Computed values

[r2SCAN+D3(BJ)] AlSSeTl (Pm): mass per unit volume = 5.386 g/cc, average nearest-neighbor distance = 2.450 angstrom, lattice parameter a = 6.747 angstrom, lattice parameter b = 3.839 angstrom, length of lattice vector c = 8.499 angstrom, angle β between the conventional lattice vectors a and c = 106.4 °
[DFT-LDA] Co₄HfSi₄Ta (Cmmm): theoretical bandgap = 0.00 eV
[r2SCAN meta-GGA] K₂PbSb₂ (Ibam): lowest optical phonon frequency at Γ (imaginary shown as negative) = 32.74 cm-1
[HSE06 hybrid DFT] In3P2As (I-4m2): theoretical bandgap = 1.02 eV
[r2SCAN meta-GGA] MgTiNi2 (Fm-3m): formation energy per atom = -0.27 eV atom⁻¹
[DFT (PBEsol)] AuBr₃IKRb (Pm): average volume per atom = 36.5 Å3/atom
[r2SCAN meta-GGA] CaMgGe (P4/nmm) (remark: doubtful): electron effective mass = 0.27 m₀
[PET-MAD-S 1.6+D3(BJ) (machine-learned potential)] Rb₄SSe (P4/mmm), (001) biaxial strain, ε = +1%: ΔE vs. the undeformed cell = 0.804 meV atom⁻¹, avg. in-plane stress (+ = tension) = 0.317 GPa
[r2SCAN+rVV10] HfZrPtTeS5 (Cm): mean interatomic distance between sulfur and its 3 nearest neighbouring atoms = 2.514 angstrom, mean interatomic distance between tellurium and its 3 nearest neighbouring atoms = 2.841 angstrom
[mBEEF] PtS₂SnTe₂ (P3m1), (0001) biaxial strain, ε = -1%: N(E) within ~0.2 eV of EF = 0.238 states/eV per atom
[DFT (PBEsol)] CuHfTa (P4/nmm): N(E) within ~0.2 eV of EF = 1.157 states/eV per atom, elastic constant C11 = 160.7 GPa, elastic constant C12 = 175.2 GPa, elastic constant C13 = 137.7 GPa, elastic constant C33 = 163.9 GPa, elastic constant C44 = 74.53 GPa
[DFT (PBEsol)] Ba2GaAl7 (P-4m2): lowest optical phonon frequency at Γ (imaginary shown as negative) = 48.49 cm-1, phonon-limited basal-plane resistivity at room temperature = 19.96 uOhm cm, phonon-limited resistivity along the c axis at room temperature = 69.19 uOhm cm, electron-phonon coupling constant λ = 0.278, electron mean free path at room temperature = 11.08 nm
[DFT (PBEsol)] Ca2TeH2 (I4/mmm): lowest optical phonon frequency at Γ (imaginary shown as negative) = 115.0 cm-1
[PET-OMAD-S (machine-learned potential)] CdNaS₄SnTl (I4̄): formation energy per atom = -0.61 eV atom⁻¹
[r2SCAN meta-GGA] Pd₂W (Immm), (001) biaxial strain, ε = +1%: lattice parameter a = 2.780 angstrom, lattice parameter b = 3.979 angstrom, length of lattice vector c = 8.149 angstrom, mass per unit volume = 14.62 g/cc, average nearest-neighbor distance = 2.708 angstrom, shortest Pd nearest-neighbour distance = 2.700 angstrom
[r2SCAN meta-GGA] C₃NNb₄ (P4/mmm), using the Hf₄C₃N cell parameters: average nearest-neighbor distance = 2.289 angstrom, average Nb-site bond length (6 nearest neighbors) = 2.307 angstrom
[HSE06 hybrid DFT] CaPdAl6 (P4/mmm): bulk elastic modulus = 80 GPa
[DFT (PBEsol)] CsCu₄P₃ (R3̄m): lowest optical phonon frequency at Γ (imaginary shown as negative) = 52.88 cm-1
[rMS-RPBEl] CaO₆Sb₂Sn (R3), +1.5% [11̄00]/[0001] shear strain (remark: doubtful): ΔE vs. the undeformed cell = -0.093 meV atom⁻¹, tangential stress = 0.212 GPa
[DFT (PBEsol)] Ge₂Pt (Fm3̄m), using the PtSn₂ cell parameters (remark: doubtful): ⟨vF⟩ = 7.131 10⁵ m/s
[PBE0] Al₅As₄Ga₃Sb₄ (R3m): theoretical bandgap = 1.20 eV
[HSE06+D3(BJ)] NbS₂ (R3̄m), (0001) biaxial strain, ε = -1.5%: average volume per atom = 17.9 Å3/atom
[DFT (PBEsol)] ZrSiC2 (P63mc): electron effective mass = 0.21 m₀
[r2SCAN meta-GGA] Ag₅CaMg (I4̄m2): mass per unit volume = 7.243 g/cc, average nearest-neighbor distance = 2.809 angstrom, lattice parameter a = 7.161 angstrom, length of lattice vector c = 5.399 angstrom, average Mg-site bond length (10 nearest neighbors) = 2.878 angstrom
[r2SCAN meta-GGA] GeSn (C2/m): lowest optical phonon frequency at Γ (imaginary shown as negative) = 44.93 cm-1
[DFT (PBEsol)] BaBr₄Cl₄Sr₃ (I4mm) (remark: without LO-TO splitting): ω_max(Γ) = 182 cm-1
[DFT (PBEsol)] AsHgSb (R3m): lattice parameter a = 3.881 angstrom, length of lattice vector c = 17.78 angstrom, mass per unit volume = 8.537 g/cc, average nearest-neighbor distance = 2.823 angstrom, mean interatomic distance between mercury and its 6 nearest neighbouring atoms = 3.133 angstrom
[DFT (PBEsol)] zircon-type HfO₄Si: theoretical bandgap = 5.38 eV [measured: HfO4Si (amorphous): band gap 6.0 eV]
[r2SCAN meta-GGA] CuRhYZn (F4̄3m): mass per unit volume = 8.004 g/cc, average nearest-neighbor distance = 2.785 angstrom, lattice parameter a = 6.433 angstrom, average Cu-site bond length (8 nearest neighbors) = 2.785 angstrom
[HSE06 hybrid DFT] Al₅Ru (P2/m): N(E) within ~0.2 eV of EF = 0.297 states/eV per atom
[DFT (PBEsol)] B₄NP₂Sb (P4̄m2): lowest optical phonon frequency at Γ (imaginary shown as negative) = -200.0 cm-1
[r2SCAN meta-GGA] Nb2W5 (R-3m), +0.5% biaxial strain in the (0001) plane: strain perpendicular to the (0001) plane = -0.487 %